Calculated properties

An O atom (bonded to 1 In, 1 Ga and 1 Zn at 1.85 to 2.10 Å) in amorphous InGaZnO4 with a low mass density of 5.53 g cm⁻³ (defect-free, melt-quenched sample 4) was studied in r²SCAN with semicore states (remark: such values missed their lab check; a learned potential made the glass), where its quadrupole coupling C_Q of ¹⁷O equals 4.90 MHz.
Within LAK on r²SCAN geometries, an O atom (bonded to 2 Ga and 1 Zn at 1.84 to 2.00 Å) in amorphous In-Ga-Zn oxide (In:Ga:Zn = 1:3:6) (defect-free, quenched sample 4) (remark: such values missed their lab check; a learned potential made the glass; the sign means little, as η is near 1) is found to have a quadrupole coupling C_Q of ¹⁷O of -5.26 MHz.
Within HSE06 on r²SCAN geometries, an O atom (bonded to 1 In, 1 Ga and 1 Zn; 2.95 Å from the defect) at interstitial H (charge -1; as H on metal; nearest metals In at 1.8 Å, In at 2.0 Å, Zn at 3.0 Å, Zn at 3.0 Å and Zn at 3.2 Å) in In-Ga-Zn oxide (amorphous, 1:1:4 metal atomic ratio) (remark: such values missed their lab check; a learned potential made the glass; usually not the lowest form at this charge; includes a lasting rearrangement of the glass) is found to have a quadrupole coupling C_Q of ¹⁷O of 5.31 MHz.
An O atom (bonded to 3 In at 2.14 to 2.27 Å) in In2O3 (amorphous) (defect-free, melt-quenched sample 2) was studied in r²SCAN with semicore states (remark: such values missed their lab check; a learned potential made the glass; the sign means little, as η is near 1), where its quadrupole coupling C_Q of ¹⁷O equals -3.78 MHz.
Within LAK on r²SCAN geometries, an O atom (bonded to 3 Ga at 1.84 to 1.95 Å) in amorphous Ga-Zn-O with Ga:Zn = 5:1 (defect-free, melt-quenched sample 1) (remark: such values missed their lab check; a learned potential made the glass) is found to have a quadrupole coupling C_Q of ¹⁷O of 4.82 MHz.
Within r2SCAN, an O atom (bonded to 4 In; 2.82 Å from the defect) at interstitial H (charge +1; as a hydroxyl; nearest metals In at 2.5 Å, In at 2.7 Å, In at 2.7 Å, In at 2.9 Å and In at 3.0 Å) in amorphous In-Ga-O with In:Ga = 3:1 (remark: such values missed their lab check; a learned potential made the glass; includes a lasting rearrangement of the glass) is found to have a quadrupole coupling C_Q of ¹⁷O of 2.29 MHz and a field-gradient asymmetry η of 0.45.
An O atom (bonded to 4 In; 3.27 Å from the defect) at interstitial H (charge +1; as a hydroxyl; nearest metals In at 2.7 Å, Ga at 2.7 Å, In at 2.7 Å, Ga at 2.8 Å and In at 2.9 Å) in amorphous In-Ga-O with In:Ga = 1:1 was studied in LAK on r²SCAN geometries (remark: such values missed their lab check; a learned potential made the glass; includes a lasting rearrangement of the glass), where its quadrupole coupling C_Q of ¹⁷O equals 2.31 MHz.
Within HSE06 on r²SCAN geometries, an O atom (bonded to 3 Ga at 1.86 to 1.93 Å) in In-Ga-Zn oxide (amorphous, 3:1:2 metal atomic ratio) (defect-free, melt-quenched sample 3) (remark: such values missed their lab check; a learned potential made the glass) is found to have a quadrupole coupling C_Q of ¹⁷O of 6.35 MHz.
An O atom (neighbours Ga at 1.92 Å (which has 5 O), In at 2.15 Å (4 O), In at 2.16 Å (6 O), In at 2.31 Å (6 O); 2.29 Å from the defect) at an O vacancy holding one H (charge +1; as H on metal; the missing O was bonded to 3 In; nearest metals In at 1.9 Å, In at 2.2 Å, In at 2.8 Å, In at 3.3 Å and In at 3.6 Å) in In-Ga-Zn oxide (amorphous, 10:1:1 metal atomic ratio) was studied in r2SCAN (remark: such values missed their lab check; a learned potential made the glass), where its quadrupole coupling C_Q of ¹⁷O equals -1.50 MHz and its field-gradient asymmetry η equals 0.46.
Within HSE06 on r²SCAN geometries, an O atom (bonded to 2 In, 1 Ga and 1 Zn; 3.13 Å from the defect) at an O vacancy holding one H (charge -1; as H on metal; the missing O was bonded to 3 In and 1 Ga; nearest metals Ga at 1.6 Å, In at 2.2 Å, In at 2.4 Å, In at 2.5 Å and Ga at 3.4 Å) in In-Ga-Zn oxide (amorphous, 2:1:2 metal atomic ratio) (remark: such values missed their lab check; a learned potential made the glass; the structure isn't a minimum in HSE06; it may ionize in a larger cell; metals trap two of the electrons, and in HSE06 such forms are almost never as stable as charge +1) is found to have a quadrupole coupling C_Q of ¹⁷O of -2.80 MHz.
Within LAK on r²SCAN geometries, an O atom (bonded to 1 In, 1 Ga and 1 Zn; 3.57 Å from the defect) at interstitial H (charge -1; as H on metal; nearest metals In at 2.1 Å, In at 2.2 Å, In at 2.2 Å, In at 2.9 Å and Zn at 2.9 Å) in In-Ga-Zn oxide (amorphous, 5:1:6 metal atomic ratio) (remark: such values missed their lab check; a learned potential made the glass; usually not the lowest form at this charge) is found to have a quadrupole coupling C_Q of ¹⁷O of 3.72 MHz.
Within r2SCAN, an O atom (bonded to 4 In; 2.43 Å from the defect) at an O vacancy holding one H (charge -1; as H on metal; the missing O was bonded to 3 In; nearest metals In at 1.4 Å, In at 2.1 Å, In at 2.3 Å, Zn at 2.9 Å and Zn at 3.3 Å) in In-Ga-Zn oxide (amorphous, 4:2:3 metal atomic ratio) (remark: such values missed their lab check; a learned potential made the glass; it may ionize in a larger cell; metals trap two of the electrons, and in HSE06 such forms are almost never as stable as charge +1) is found to have a quadrupole coupling C_Q of ¹⁷O of 3.49 MHz and a field-gradient asymmetry η of 0.73.
An O atom (bonded to 3 In and 2 Zn; 3.04 Å from the defect) at interstitial H (charge +1; as a hydroxyl; nearest metals In at 2.5 Å, In at 2.6 Å, In at 2.7 Å, In at 2.7 Å and In at 3.0 Å) in In-Ga-Zn oxide (amorphous, 5:1:3 metal atomic ratio) was studied in r2SCAN (remark: such values missed their lab check; a learned potential made the glass), where its quadrupole coupling C_Q of ¹⁷O equals 1.37 MHz and its field-gradient asymmetry η equals 0.64.
An O atom (bonded to 1 Ga and 3 Zn; 2.49 Å from the defect) at interstitial H (charge -1; as a hydroxyl; nearest metals Ga at 2.3 Å, Zn at 2.3 Å, Zn at 2.4 Å, Zn at 2.6 Å and Zn at 2.7 Å) in amorphous Ga-Zn-O with Ga:Zn = 1:2 was studied in HSE06 on r²SCAN geometries (remark: such values missed their lab check; a learned potential made the glass; metals trap two of the electrons, and in HSE06 such forms are almost never as stable as charge +1; includes a lasting rearrangement of the glass), where its quadrupole coupling C_Q of ¹⁷O equals -2.59 MHz.
Within LAK on r²SCAN geometries, an O atom (bonded to 2 In and 1 Ga at 1.81 to 2.10 Å) in In-Ga-Zn oxide (amorphous, 1:1:2 metal atomic ratio) (defect-free, melt-quenched sample 6) (remark: such values missed their lab check; a learned potential made the glass) is found to have a quadrupole coupling C_Q of ¹⁷O of 3.97 MHz.
Within LAK on r²SCAN geometries, an O atom (bonded to 2 Ga and 1 Zn; 2.74 Å from the defect) at an O vacancy holding one H (charge +1; as H on metal; the missing O was bonded to 2 Ga and 1 Zn; nearest metals Ga at 1.8 Å, Zn at 2.0 Å, Ga at 2.5 Å, Zn at 3.1 Å and Ga at 3.3 Å) in amorphous Ga-Zn-O with Ga:Zn = 2:1 (remark: such values missed their lab check; a learned potential made the glass) is found to have a quadrupole coupling C_Q of ¹⁷O of 4.59 MHz.
Within r2SCAN, an O atom (bonded to 3 In; 2.98 Å from the defect) at an O vacancy (charge +2; the missing O was bonded to 1 In and 2 Ga; nearest metals Ga at 2.1 Å, In at 2.4 Å, Ga at 2.6 Å, In at 3.3 Å and In at 3.3 Å) in amorphous In-Ga-O with In:Ga = 2:1 (remark: such values missed their lab check; a learned potential made the glass; the sign means little, as η is near 1) is found to have a quadrupole coupling C_Q of ¹⁷O of 4.57 MHz and a field-gradient asymmetry η of 0.91.
Within r2SCAN, an O atom (bonded to 3 In and 1 Zn; 3.69 Å from the defect) at an O vacancy holding one H (charge -1; as H on metal; the missing O was bonded to 1 In and 2 Ga; nearest metals Ga at 1.9 Å, In at 2.0 Å, Ga at 2.7 Å, Zn at 3.1 Å and Zn at 3.3 Å) in In-Ga-Zn oxide (amorphous, 2:1:1 metal atomic ratio) (remark: such values missed their lab check; a learned potential made the glass; it may ionize in a larger cell; metals trap two of the electrons, and in HSE06 such forms are almost never as stable as charge +1) is found to have a quadrupole coupling C_Q of ¹⁷O of 2.77 MHz and a field-gradient asymmetry η of 0.54.
Within r²SCAN with semicore states, an O atom (bonded to 1 In, 1 Ga and 1 Zn at 1.82 to 2.13 Å) in amorphous In-Ga-Zn oxide (In:Ga:Zn = 2:2:1) (defect-free, quenched sample 1) (remark: such values missed their lab check; a learned potential made the glass) is found to have a quadrupole coupling C_Q of ¹⁷O of 5.09 MHz.
Within HSE06 on r²SCAN geometries, an O atom (neighbours Ga at 1.94 Å (which has 4 O), Ga at 1.94 Å (4 O), Zn at 2.11 Å (4 O), In at 2.24 Å (5 O); 3.72 Å from the defect) at an O vacancy (charge +2; the missing O was bonded to 2 In, 1 Ga and 1 Zn; nearest metals Ga at 2.1 Å, In at 2.3 Å, Zn at 2.5 Å, In at 2.7 Å and Ga at 3.6 Å) in amorphous In-Ga-Zn oxide (In:Ga:Zn = 1:3:2) (remark: such values missed their lab check; a learned potential made the glass; includes a lasting rearrangement of the glass) is found to have a quadrupole coupling C_Q of ¹⁷O of -2.46 MHz and a field-gradient asymmetry η of 0.54.
An O atom (bonded to 3 Ga; 3.01 Å from the defect) at an O vacancy (charge +2; the missing O was bonded to 3 Ga; nearest metals Ga at 2.4 Å, Ga at 2.5 Å, Ga at 2.6 Å, Ga at 3.5 Å and Ga at 3.5 Å) in Ga2O3 (amorphous) was studied in LAK on r²SCAN geometries (remark: such values missed their lab check; a learned potential made the glass; includes a lasting rearrangement of the glass), where its quadrupole coupling C_Q of ¹⁷O equals 4.80 MHz.
An O atom (bonded to 2 In and 1 Zn; 3.92 Å from the defect) at an O vacancy (charge +2; the missing O was bonded to 1 In and 3 Zn; nearest metals Zn at 1.7 Å, In at 2.0 Å, Zn at 2.6 Å, Zn at 3.1 Å and Zn at 3.2 Å) in amorphous In-Zn-O with In:Zn = 1:3 was studied in LAK on r²SCAN geometries (remark: such values missed their lab check; a learned potential made the glass), where its quadrupole coupling C_Q of ¹⁷O equals 3.54 MHz.
An O atom (bonded to 2 Ga and 1 Zn; 3.47 Å from the defect) at an O vacancy holding two H (charge 0; as two H on metals; the missing O was bonded to 1 In and 3 Zn; nearest metals Zn at 1.9 Å, Zn at 2.1 Å, In at 2.1 Å, Zn at 2.8 Å and Zn at 3.3 Å) in amorphous In-Ga-Zn oxide (In:Ga:Zn = 3:1:1) was studied in HSE06 on r²SCAN geometries (remark: such values missed their lab check; a learned potential made the glass), where its quadrupole coupling C_Q of ¹⁷O equals 4.57 MHz.
An O atom (neighbours Ga at 1.83 Å (which has 4 O), In at 2.05 Å (5 O), In at 2.14 Å (6 O); 2.39 Å from the defect) at an O vacancy holding two H (charge 0; as two H on metals; the missing O was bonded to 4 Ga; nearest metals Ga at 1.6 Å, Ga at 2.1 Å, Ga at 2.3 Å, Ga at 2.3 Å and Ga at 3.2 Å) in amorphous In-Ga-O with In:Ga = 1:2 was studied in LAK on r²SCAN geometries (remark: such values missed their lab check; a learned potential made the glass), where its quadrupole coupling C_Q of ¹⁷O equals 5.09 MHz and its field-gradient asymmetry η equals 0.42.